First-principles data

cubic CdNbCu4 in F-43m, No. 216; PBEsol; lowest optical phonon at the zone centre (negative if imaginary) 96.09 cm⁻¹